TASK predicts that V_O near the interfaces of SiO2 on polar-terminated Al0.25Ga0.75N (2.6 Å into the amorphous SiO2 from interface 1, the metal face, (0001), of Al0.25Ga0.75N against SiO2, at a site bonded to 2 Si) (remark: one site in one model; the same calculation in HSE06 missed its lab check) has a +2/0 trap level above the Al0.25Ga0.75N valence band edge of 1.08 eV.

rev-vdW-DF2 predicts that the reaction HfH(cyclo[CCHCHCHCH])Cp(NH)* → HfH(cyclo[CCHCHCHCH])(NH)* + (Cp)* on Hf/N-terminated HfN(100) (remark: the saddle has no imaginary mode on a rigid slab; the barrier may be too low, as DFT didn't follow the whole path) has a r(Hf···C) of the scissile bond in the transition structure of 2.98 Å, a transition-state net Bader charge of the adsorbate of -1.51 e and a ZPE correction to Ea,fwd of -0.02 eV.

rev-vdW-DF2 predicts that an ordered monolayer of the silanetriol C6H3F5O3Si (O-H* + R-Si(OH)3 → O-Si(OH)2R* + H2O, R = pentafluorophenyl) on 4H-SiC(0001), with one OH on each top Si atom (3.49 molecules per nm², 2 per cell) (remark: this kind of calculation missed its lab check; on the hexagonally stacked one of this polytype's two terraces; such tilts were far too large; the silanes aren't cross-linked) has an average chain tilt angle with respect to the surface normal of 33.5 °.

r²SCAN predicts that an O atom (bonded to 4 Zn; 2.81 Å from the defect) at an O vacancy (charge +2; the missing O was bonded to 5 Zn; nearest metals Zn at 2.3 Å, Zn at 2.3 Å, Zn at 2.4 Å, Zn at 2.6 Å and Zn at 2.7 Å) in amorphous Ga-Zn-O with Ga:Zn = 1:5 (remark: such values missed their lab check; a learned potential made the glass; includes a lasting rearrangement of the glass) has an oxygen-17 quadrupolar coupling C_Q of -4.36 MHz and an asymmetry ηQ of the quadrupole coupling tensor of 0.20.

RPBE//rev-vdW-DF2 gives AlH(N(CH3)3)(ads) → AlH(ads) + N(CH3)3(ads) on RuAl(110) (Al/Ru-terminated) (remark: this method puts whole depositions too far uphill) a reaction energy with each species adsorbed separately of 0.78 eV.

r2SCAN on r2SCAN+rVV10 geometries predicts that a surface O atom (bonded to Hf, and to N of the adsorbate; 0.4 Å above the adsorbate-free surface's top heavy atom; one of 2 alike) beside reacted NF3 (split into N (on O) and 3 × F (on Hf)) on bare monoclinic HfO2(001) (coverage 0.95 per nm²) (remark: the surface is metastable, as it has a lower form; other products may be lower; less sure, as electrons probably drifted into a level that the hole pulls down) has a q_Bader(O) with the core hole (hole charge included) of -0.47 e.

HSE06 predicts that Ir on Zr's site in monoclinic ZrO2 (P21/c) (charge -2, spin 1/2, about C1 symmetry) (remark: this charge is never the stable one) has a net spin magnetization summed over all Ir sites of 0.83 electrons, a net spin magnetization summed over all O sites of 0.17 electrons and a net spin magnetization summed over all Zr sites of 0.00 electrons.

r2SCAN ΔSCF on HSE06 geometries predicts that an O atom (bonded to 3 La at 2.29 to 2.57 Å; 2.2 Å from the defect's centre; 5.2 Å into the amorphous La2O3 from the interface) at an O vacancy (charge +2; 3.5 Å into the amorphous La2O3 from the interface) in a stack of a-La2O3-coated a-HfO2 (remark: atoms' shifts narrowly missed their lab check; one small model of the interface; includes a wider rearrangement of the stack) has an O 1s core-level shift relative to the same atom in the defect-free structure of 0.22 eV.

r²SCAN gives a Zn atom (neighbours O at 1.94, 2.00, 2.05, 2.19 and 2.25 Å; nearest metal Ga at 2.75 Å; 4.49 Å from the defect) at an O vacancy (charge +1; the missing O was bonded to 2 Ga and 1 Zn; nearest metals Zn at 1.4 Å, Ga at 2.1 Å, Ga at 2.5 Å, Ga at 2.7 Å and Ga at 3.3 Å) in amorphous Ga-Zn-O with Ga:Zn = 1:2 (remark: not checked against measurements; a learned potential made the glass; the isotropic part lacks core polarization; this form is never the stable one in HSE06) a Fermi contact term a_iso for ⁶⁷Zn of 11.9 MHz, a smallest-magnitude ⁶⁷Zn A-tensor principal component of 11.1 MHz, an intermediate-magnitude ⁶⁷Zn A-tensor principal component of 11.5 MHz and a ⁶⁷Zn hyperfine principal value (largest in magnitude) of 13.1 MHz.

rev-vdW-DF2 predicts that a cod adlayer on Rh(100) (1.16 nm² cell, cod: 1,5-cyclooctadiene) has a φ (coverage 0.9 nm⁻²) of 4.41 eV, a Bader net charge per adsorbed species (mean) at 0.9/nm² of -0.15 e, a φ (coverage 1.7 nm⁻²) of 3.92 eV, a Bader net charge per adsorbed species (mean) at 1.7/nm² of -0.24 e, a φ (coverage 3.4 nm⁻²) of 4.17 eV and a Bader net charge per adsorbed species (mean) at 3.4/nm² of -0.17 e.

r²SCAN predicts that the (10-10) O2Si surface (P3121) (α-quartz structure, 17.0 Å slab, a corrugated cut whose sides interlock by 1.15 Å, with O outermost on both sides, reconstructed in a cell of 7.31 × 7.31 Å at 96°, on one of the slab's two faces, for the outermost O atom) (remark: the slab may have begun to change phase, so it may depend on the thickness; may depend on the slab's thickness) has a Bader partial charge QB (min. of 2 distinct values) of -1.62 e, a QTAIM charge (higher of the 2 different values it takes) of -1.60 e, a nearest-neighbor O–Si distance (smaller of 2 distinct values) of 1.633 Å and a nearest-neighbor O–Si distance (larger of 2 distinct values) of 1.67 Å.

r²SCAN predicts that an O atom (bonded to 1 In, 1 Ga and 1 Zn; 3.30 Å from the defect) at an O vacancy (charge 0; the missing O was bonded to 1 In and 2 Ga; nearest metals Ga at 1.8 Å, In at 1.8 Å, Ga at 2.6 Å, Ga at 3.3 Å and Ga at 3.3 Å) in amorphous multicomponent oxide with In, Ga and Zn cations in a mole ratio of 1:4:1 (remark: not checked against measurements; a learned potential made the glass; with the core hole its sign may differ) has an O 1s binding energy shift in the initial-state approximation, relative to the O mean in the pristine film of -0.80 eV and an O 1s binding energy shift without final-state effects, relative to the same atom in the absence of the defect of -0.18 eV.

r2SCAN with a full core hole predicts that an O atom (neighbours Ga at 1.86 Å (which has 4 O), In at 2.25 Å (5 O), In at 2.35 Å (6 O), In at 2.41 Å (6 O); 2.4 Å from the defect) at an O vacancy (charge 0; the missing O was bonded to 1 In and 2 Ga; nearest metals Ga at 1.7 Å, Ga at 2.0 Å, In at 2.4 Å, In at 2.9 Å and Ga at 3.7 Å) in amorphous In-Ga-O with In:Ga = 2:1 (remark: such values missed their lab check; a learned potential made the glass; it may ionize in a larger cell) has a ΔE_onset (O K-edge XAS, relative to the same atom without the defect) of -0.42 eV and an O K-edge XAS centroid shift vs. the same atom in the defect-free structure of -0.20 eV.

r2SCAN on HSE06 geometries predicts that scandium substituting for silicon (Sc_Si) in beta-N4Si3 (charge 0, spin 1/2, about Cs symmetry, nucleus: Si with 4 N at 1.71 to 1.74 Å, 1.74 Å from the atom with the most spin, the higher in isotropic coupling's size of 2 such) (remark: the isotropic part lacks core polarization) has a ²⁹Si a_iso of 23.9 MHz and an anisotropic ²⁹Si hyperfine constant b (A∥ = a + 2b) of -0.16 MHz.

a mean-field microkinetic model on r2SCAN+rVV10//rev-vdW-DF2 (worse than guessing on published processes) gives thermal atomic layer deposition of molybdenum on molybdenum (111) by alternating exposures to first Mo((CH3)3CN)2(N(CH3)2)2 and then H2O (doses: 10 Pa for 2 s then 100 Pa for 10 s, with 5 s purges) (remark: this model missed its lab check; the model has no sink for the precursor's carbon, so any that stays limits growth; no sign that the precursor is stable; saturation is unsure, as dense layers rebuild the surface) an ALD window upper limit (scan range 50–400 °C) of 400 °C.

CCSD(T) with measured sublimation enthalpies predicts that the reaction Ir(C2H4)2(acac)(g) + 43/2 O3(g) → Ir(s) + 7 CO2(g) + 2 CO(g) + 43/2 O2(g) + 15/2 H2O(g) (acac: acetylacetonate) has a reaction enthalpy at 298 K of -80.45 eV.